Computed values

orthorhombic BRh₂(0 1 0) slab (Pnma, orthorhombic), 7.5 Å thin film by HISS+SOC => work function Φ 4.70 eV
monoclinic ordered MgBr₀.₅I₁.₅ (Pm, monoclinic), two-dimensional crystal, 3-layer stack by TASK => E_vac − E_CBM 1.05 eV